Simulation summary

formula  symmetry  system  theory  remark  result
hafnium copper germanide HfCuGe  P6_3mc  lattice fixed to that of HfCuSn  DFT (PBEsol)  -  lowest Γ-point phonon frequency excluding acoustic modes (imaginary reported as negative) 79.23 cm-1
Ba-Mg-Cu compound Ba2MgCu  R3m  -  HISS  -  atomic volume 43.6 Å³ per atom
Zr4V2CN5  P3m1  -  HSE06 hybrid DFT  -  density of states within about 0.4 eV of the Fermi energy 0.328 states/eV per atom
BePb3STe3  R3m  -  mBJ  -  calculated lowest direct bandgap 1.361 eV
lanthanum gold aluminum silicide LaAuAlSi2  I4mm  -  SCAN+rVV10  -  density of states within about 0.2 eV of the Fermi energy 0.237 states/eV per atom
ordered PbSnSeS0.5Te0.5  Cm  -  DFT (PBEsol)  -  atomic volume 27.7 Å³ per atom
Nb-W-Mo compound NbW5Mo2  I4/mmm  -  DFT (PBEsol)  -  atomic volume 15.8 Å³ per atom
Au-Zn compound Au3Zn2  Immm  lattice fixed to that of Au3Cu2  DFT (PBEsol)  without LO-TO splitting  highest-frequency Γ mode without LO–TO splitting 191 cm-1
beryllium zinc telluride BeZn3Te4  I-42m  (001) plane strained biaxially by -1%  DFT (PBEsol)  -  static εr 10.7
Mg2GeSiN4  I-4  -  AK13  -  calculated lowest direct bandgap 4.861 eV
rhodium gallium bromide RhGaBr6  C2  -  N12  doubtful  average electron effective mass 3.36 mₑ
Sn6SiS2O6  R3m  -  rVV10  -  maximum zone-centre phonon frequency ω_max of the modelled cell 819.1 cm-1